PBEsol predicts that HfZr2N3 in P-3m1 has a formation energy from the elements of -1.9 eV atom⁻¹.
MACE-MPA-0 (machine-learned potential) predicts that a neutral vacancy on the Cl sublattice (V_Cl) in Rb2SbCl6 in Fm-3m (pure-element reservoirs, 36-atom supercell) has a ΔE_f of 0.6 eV.